[r²SCAN] VSr₃N₃ (Cmcm), neutral vanadium vacancy, 28 atoms/cell: net spin moment of the cell = 3 μB, largest spin moment on one atom = 0.519 μB
[HSE] SnCuAg₂S₄ (I4̄), neutral Sn self-interstitial, 32 atoms/cell: density of states within about 0.4 eV of the Fermi level = 0.225 states/eV per atom
[r2SCAN+SOC] ordered Ge₂.₅Si₁.₅C₃ (Cm): density of states within about 0.4 eV of the Fermi level = 0.101 states/eV per atom
[MS-PBEl] Cu₂AgAu₄ (Pbam), Au-site Pd (12-fold site), 1 out of 16 (remark: doubtful: it includes the strain energy of another functional's geometry): substitution energy = -0.13 eV
[HSE] BiSr₂F₂, film with its surfaces parallel to the (101) planes, thickness t ≈ 8 Å (ordered-cell indices) (remark: doubtful: this k-mesh is coarse for a metal): work function = 2.07 eV
[HSE] MnNaRb₂O₄ (P2₁/m), O-site S (site 1 of 3), 1 out of 16: lattice constant a = 6.100 Å, lattice constant b = 6.069 Å, lattice constant c = 8.076 Å, mean distance from the doped site to its nearest neighbour = 2.124 Å, change in volume per atom = 5.431 %
[HISS+SOC] ordered In₀.₂Al₀.₈Sb (I4̄): theoretical smallest direct gap = 2.069 eV
[r2SCAN+D4] (112̄0) Hg₃MgSeTe₃ surface (R3m), slab thickness = 4.5 Å: theoretical band gap = 1.81 eV
[WC] TlLuPo₂ (R3̄m): mean electron effective mass = 0.37 electron masses
[DFT-LDA] BiScS₃ (P2₁/m), S-site Sb (next to 3 Bi), 1 out of 24: theoretical gap between filled and empty levels = 0.289 eV
[TM] ordered RuGe₀.₅Si₀.₅ (Fm3̄m), Ru-site Co, 1 out of 16 (remark: doubtful: it includes the strain energy of another functional's geometry): substitution energy = 0.96 eV
[r²SCAN] Al₃CuIr₂Hf₃ (P31m), Ir-site Au, 1 out of 6: lattice constant a = 7.129 Å, lattice constant c = 3.433 Å, mean distance from the doped site to its 9 nearest neighbours = 2.804 Å, change in volume per atom = 1.065 %
[HSE] Pd₆Se₇Cl (Pm), pair in the far arrangement (remark: doubtful: it includes the strain energy of another functional's geometry): interaction energy of the pair (negative for attraction) = -0.019 eV
[GGA-PBEsol] (001) SnNa₄Se₄ surface (P4̄2₁c), slab thickness = 3.6 Å: surface energy = 0.30 J/m²
[DFT-LDA] (100) AlIr₂ZrCa surface (I4̄m2), slab thickness = 4.2 Å: work function = 2.93 eV
[HSE12s] V2AuS4 (Imm2), (110) surface, 15.3 Å film: work function = 5.30 eV
[r²SCAN] ordered Sr₀.₂₅Ca₀.₇₅Pd (P4/mmm), neutral Ca self-interstitial, 32 atoms/cell: density of states within about 0.4 eV of the Fermi level = 0.318 states/eV per atom
[r²SCAN] RuTa₅, film with its surfaces parallel to the (010) planes, film thickness ~14 Å, {110}-oriented with respect to the parent cubic axes, Hf in place of the outermost Ta: density of states within about 0.2 eV of the Fermi level = 1.211 states/eV per atom
[GGA-PBEsol] iron difluoride, film with its surfaces parallel to the (001) planes, t ≈ 10 Å, outermost F atoms replaced with H: work function = 4.41 eV
[GGA-PBEsol] In6N2PAs3 (P1), neutral N vacancy (site 2 of 2), 24-atom cell, from the pure elements: formation energy = 0.25 eV
[DFT-LDA] Sr2ZrTaO6 (P-1), In substituting for Ta, 1 in 4 (remark: doubtful: it includes the strain energy of another functional's geometry): substitution energy = 2.47 eV
[r²SCAN] (010) Sn₂CuLa₈ surface (P1̄), slab thickness = 12.9 Å: density of states within about 0.2 eV of the Fermi level = 0.880 states/eV per atom
[r²SCAN] CaY2Ru (P4/mmm) (remark: doubtful): mean Fermi velocity = 2.944 10⁵ m/s
[GGA-PBEsol] AgLiCdSiSe2S2 (P1): mean electron effective mass = 0.20 electron masses